Simulation summary

low-density amorphous InGaZnO₄ (5.24 g/cm³), In atom (neighbours O at 2.06, 2.10, 2.13, 2.18 and 2.29 Å; H at 2.18 Å; nearest metal Zn at 3.16 Å; 2.18 Å from the defect) at interstitial H (charge 0; as H on metal; nearest metals Zn at 1.7 Å, In at 2.2 Å, Zn at 2.5 Å, Ga at 2.8 Å and In at 3.1 Å) / r2SCAN (remark: a learned potential made the glass; the structure isn't a minimum in HSE06; this form is never the stable one in HSE06) / integrated s spin density within the atom's PAW sphere: -0.004 electrons / p-projected spin density integrated over the atomic PAW sphere: -0.001 electrons / atomic d spin population ρd within the PAW radius: 0.009 electrons